DFT results

Calculations on Fe4Y3GdO12 (001) (#6) with r2SCAN meta-GGA yield a surface energy per unit area of 1.3 J m-2.